DFT results

CsRbCaClI3 in Imm2
functional: r2SCAN-L
remark: doubtful
hole conductivity effective mass (directional harmonic mean): 1.657 m0

AgRbTe in P-6m2, No. 187
functional: PBEsol
hole conductivity effective mass (directional harmonic mean): 0.223 m0
G_Hill: 15.06 GPa
modulus of elasticity (Hill average): 38.15 GPa
elastic constant C11: 73.23 GPa
elastic constant C12: 34.12 GPa

Mg3Cs2SiAs4 in C222, No. 21
functional: r2SCAN
hole conductivity effective mass (directional harmonic mean): 0.901 m0
max. Γ phonon freq. (computed cell): 376.4 cm⁻¹

Cs2Rb2Br3I in Cmmm
functional: WC
remark: doubtful
hole conductivity effective mass (directional harmonic mean): 1.952 m0